Computed values

| compound | case | functional | remark | result |
|---|---|---|---|---|
| CHCC* dissociation into CH* and C2* on the Al/Co-terminated CoAl(110) surface | - | harmonic transition-state theory on r²SCAN+rVV10//rev-vdW-DF2 | the same calculation in rev-vdW-DF2 missed its lab check on barriers; the energy of spin polarization is rev-vdW-DF2's; the barrier may be too low, as DFT didn't follow the whole path; the slab's lower magnetic state isn't used | log10 of the forward rate constant in s⁻¹ at 200 °C 4.9; log10 of the forward rate constant in s⁻¹ at 300 °C 6.3; log10 of the forward rate constant in s⁻¹ at 400 °C 7.2 |
| elementary step CH2CO* + O* → CHCO* + OH* on Ru(10-11) | - | harmonic transition-state theory on rev-vdW-DF2 | this method missed its lab check on barriers | log10 of the forward reaction rate per site in s⁻¹ at unit coverages and 200 °C -0.1; log10 of the forward reaction rate per site in s⁻¹ at unit coverages and 300 °C 2.3; log10 of the forward reaction rate per site in s⁻¹ at unit coverages and 400 °C 4.0; log₁₀(k_−1/s⁻¹), reverse step, per site with θ = 1 for each reacting adsorbate, T = 300 °C 4.4 |
| SiI2CH2CHCH2(a) → SiICH2CHCH2(a) + I(a) on the Si-terminated (111) face of NiSi2 | - | harmonic transition-state theory on rev-vdW-DF2 | this method missed its lab check on barriers | log10 of the forward rate constant in s⁻¹ at 200 °C 8.1; log10 of the forward rate constant in s⁻¹ at 300 °C 8.9; log10 of the forward rate constant in s⁻¹ at 400 °C 9.5; log₁₀(k_−1/s⁻¹), reverse step, per site with θ = 1 for each reacting adsorbate, T = 300 °C 5.6 |
| Ni(C2H5)Cl* dissociation into NiCl* and C2H5* on Ni(111) | - | harmonic transition-state theory on r²SCAN+rVV10//rev-vdW-DF2 | the same calculation in rev-vdW-DF2 missed its lab check on barriers | log10 of the forward rate constant in s⁻¹ at 200 °C 6.1; log10 of the forward rate constant in s⁻¹ at 300 °C 7.2; log10 of the forward rate constant in s⁻¹ at 400 °C 8.0; log₁₀(k_−1/s⁻¹), reverse step, per site with θ = 1 for each reacting adsorbate, T = 300 °C 9.7 |
| surface reaction cyclo[C(CH2CH3)CH2CH2CHCHCH](ads) → cyclo[C(CH2CH3)CH2CHCHCHCH](ads) + H(ads) on Mo(111) | - | harmonic transition-state theory on rev-vdW-DF2 | this method missed its lab check on barriers | log10 of the forward rate constant in s⁻¹ at 200 °C 11.1; log10 of the forward rate constant in s⁻¹ at 300 °C 11.4; log10 of the forward rate constant in s⁻¹ at 400 °C 11.6; log₁₀(k_−1/s⁻¹), reverse step, per site with θ = 1 for each reacting adsorbate, T = 300 °C 8.0; log10 of the reactive sticking probability at 300 °C 0.0 |
| the reaction CH3C(O)CC(CH3)O* → CH3CCC(CH3)O* + O* on Al/Ni-terminated NiAl(110) | - | harmonic transition-state theory on r²SCAN+rVV10//rev-vdW-DF2 | the same calculation in rev-vdW-DF2 missed its lab check on barriers | log10 of the forward rate constant in s⁻¹ at 200 °C 6.2; log10 of the forward rate constant in s⁻¹ at 300 °C 7.3; log10 of the forward rate constant in s⁻¹ at 400 °C 8.1; log₁₀(k_−1/s⁻¹), reverse step, per site with θ = 1 for each reacting adsorbate, T = 300 °C 3.4 |
| the reaction SiClCH3* → CH3* + SiCl* on Si-terminated C49-TiSi2(021) (axes a < c < b) | - | harmonic transition-state theory on rev-vdW-DF2 | this method missed its lab check on barriers | log10 of the forward rate constant in s⁻¹ at 200 °C 0.4; log10 of the forward rate constant in s⁻¹ at 300 °C 2.5; log10 of the forward rate constant in s⁻¹ at 400 °C 3.9; log₁₀(k_−1/s⁻¹), reverse step, per site with θ = 1 for each reacting adsorbate, T = 300 °C -1.4 |
| *SiCHCH2 → *CH2CH + *Si over Cu(111) | - | harmonic transition-state theory on rev-vdW-DF2 | this method missed its lab check on barriers; the saddle has no imaginary mode on a rigid slab | log10 of the forward rate constant in s⁻¹ at 200 °C 2.4; log10 of the forward rate constant in s⁻¹ at 300 °C 4.0; log10 of the forward rate constant in s⁻¹ at 400 °C 5.2; log₁₀(k_−1/s⁻¹), reverse step, per site with θ = 1 for each reacting adsorbate, T = 300 °C 12.3 |
| reaction Ir(cod)(Cp)* + O* → Ir(cyclo[CCHCHCHCH])(cod)* + OH* on Ir(211) | cod: 1,5-cyclooctadiene | harmonic transition-state theory on RPBE//rev-vdW-DF2 | - | log10 of the forward reaction rate per site in s⁻¹ at unit coverages and 200 °C 3.5; log10 of the forward reaction rate per site in s⁻¹ at unit coverages and 300 °C 5.1; log10 of the forward reaction rate per site in s⁻¹ at unit coverages and 400 °C 6.3; log₁₀(k_−1/s⁻¹), reverse step, per site with θ = 1 for each reacting adsorbate, T = 300 °C -15.5 |
| loss of a C atom from CNH2* to give NH2* + C* on an Al-terminated θ-CuAl2(001) slab | - | harmonic transition-state theory on optB88-vdW//rev-vdW-DF2 | the same calculation in rev-vdW-DF2 missed its lab check on barriers | log10 of the forward rate constant in s⁻¹ at 200 °C 6.5; log10 of the forward rate constant in s⁻¹ at 300 °C 7.7; log10 of the forward rate constant in s⁻¹ at 400 °C 8.6; log₁₀(k_−1/s⁻¹), reverse step, per site with θ = 1 for each reacting adsorbate, T = 300 °C -2.2 |
| reaction Hf(N(CH3)2)2* → Hf(CH3NCH2)(N(CH3)2)* + H* on Hf/N-terminated HfN(100) | - | harmonic transition-state theory on optB88-vdW//rev-vdW-DF2 | the same calculation in rev-vdW-DF2 missed its lab check on barriers; the program warned about an electronic state; the barrier may be too low, as DFT didn't follow the whole path | log10 of the forward rate constant in s⁻¹ at 200 °C 7.4; log10 of the forward rate constant in s⁻¹ at 300 °C 8.3; log10 of the forward rate constant in s⁻¹ at 400 °C 9.0; log₁₀(k_−1/s⁻¹), reverse step, per site with θ = 1 for each reacting adsorbate, T = 300 °C 6.2 |
| the reaction SiICH2CHCH2* → CH2CHCH2* + SiI* on Ni-terminated δ-Ni2Si(100) (axes b < a < c) | - | harmonic transition-state theory on optB88-vdW//rev-vdW-DF2 | the same calculation in rev-vdW-DF2 missed its lab check on barriers; the saddle has no imaginary mode on a rigid slab; an earlier saddle may be higher | log10 of the forward rate constant in s⁻¹ at 200 °C 6.0; log10 of the forward rate constant in s⁻¹ at 300 °C 7.3; log10 of the forward rate constant in s⁻¹ at 400 °C 8.2 |